DFT results

Task: estimate the r2SCAN result for Bi2Ge2O7(211) surface [No. 227].
Answer: ionization energy 5.89 eV

Task: estimate the r2SCAN result for Ca4SiS2(130) surface [No. 63].
Answer: ionization energy 2.94 eV

Q: What does r2SCAN+U+rVV10 give for the (010) surface of copper(II) chromate (CuCrO4) [No. 63]?
A: The ionization energy is 8.50 eV.

Task: estimate the r2SCAN+rVV10 result for PbVO3Cl(100) surface [No. 62].
Answer: ionization energy 6.54 eV

Task: estimate the r2SCAN+rVV10 result for the (010) surface of arsenic(III) sulfide (As2S3) [No. 31].
Answer: ionization energy 6.12 eV

Task: estimate the r2SCAN result for ScGaO3(112) surface [No. 62].
Answer: ionization energy 6.84 eV

Task: estimate the r2SCAN+rVV10 result for MgAlAsTe(010) surface [No. 29].
Answer: ionization energy 5.45 eV

Task: estimate the r2SCAN+rVV10 result for the (010) surface of Li2ZnSe2 [Pmm2].
Answer: ionization energy 4.54 eV

Q: What does r2SCAN give for the (001) surface of Cs3LiGe4O10 [P-421m]?
A: The ionization energy is 4.88 eV.

Q: What does r2SCAN give for MgBeC(001) surface [No. 129]?
A: The ionization energy is 2.23 eV.

Q: What does r2SCAN give for the (010) surface of TmTaO4 [P2/c] (remark: 4f levels left out)?
A: The ionization energy is 8.04 eV.

Q: What does r2SCAN give for LiYTe2(0001) surface [No. 164]?
A: The ionization energy is 3.79 eV.

Task: estimate the r2SCAN result for KSn2I4Cl(130) surface [No. 63].
Answer: ionization energy 5.69 eV

Q: What does r2SCAN give for the (110) surface of tetragonal TlInSe2 [I4/mcm]?
A: The ionization energy is 4.75 eV.

Task: estimate the r2SCAN+D4 result for B2TeO6(010) surface [No. 14].
Answer: ionization energy 8.43 eV

Q: What does r2SCAN give for Nd3CuO6(110) surface [No. 10] (remark: 4f levels left out)?
A: The ionization energy is 5.69 eV.

Task: estimate the r2SCAN result for the (02-27) surface of Rb2Ba2Ca3H12 [R-3].
Answer: ionization energy 3.82 eV

Q: What does r2SCAN+rVV10 give for the (103) surface of Ba2PdH4 [I4/mmm]?
A: The ionization energy is 3.94 eV.

Q: What does r2SCAN+rVV10 give for Li2Ca3Mg2Al2N6(10-2) surface [No. 14]?
A: The ionization energy is 3.44 eV.

Task: estimate the r2SCAN result for Ca5Ta4O15(0001) surface [No. 150].
Answer: ionization energy 5.80 eV

Task: estimate the r2SCAN result for ordered Ga1.75Al0.25O3(110) surface [No. 2].
Answer: ionization energy 7.25 eV

Q: What does r2SCAN+U+rVV10 give for the (001) surface of copper nitrate (Cu(NO3)2) [No. 92]?
A: The ionization energy is 8.23 eV.

Q: What does r2SCAN give for the (0001) surface of Ba2Pt3O8 [R-3m]?
A: The ionization energy is 1.77 eV.

Q: What does r2SCAN give for the (01-12) surface of lanthana (La2O3) [No. 167]?
A: The ionization energy is 3.97 eV.